DFT results

Formula, Symmetry, System, Method, Result
tetragonal Al2NiPt, "I-4m2, No. 119", "neutral Al antisite on the Pt site, 36-atom supercell", LDA, density of states within about 0.4 eV of the Fermi level 0.230 states/eV per atom
Co4BC, Fdd2, -, PBEsol, density of states within about 0.4 eV of the Fermi level 1.097 states/eV per atom; highest zone-centre vibration of the computed cell 764.1 cm⁻¹